| compound | case | theory | magnetic moment within the F's atomic spheres (at 7.82 fs) [μB] | magnetic moment within the F's atomic spheres (at 15.06 fs) [μB] | magnetic moment within the F's atomic spheres (at 24.56 fs) [μB] | magnetic moment within the F's atomic spheres (at 35.47 fs) [μB] | magnetic moment within the F's atomic spheres (at 49.54 fs) [μB] | magnetic moment within the F's atomic spheres (at 64.84 fs) [μB] |
|---|---|---|---|---|---|---|---|---|
| fluorinated bixbyite-type In2O3(111) with a bridging F density of 3.4 nm⁻² | recoil ejection of F from the surface, one run with a 6.572 eV kick on the outermost F, 2-fold F-In bonded to the surface, 25° from the outward normal at a random open azimuth, 1.78 nm² surface cell at 0 K | r2SCAN molecular dynamics | 0.00 | 0.00 | 0.00 | 0.24 | 0.40 | 0.48 |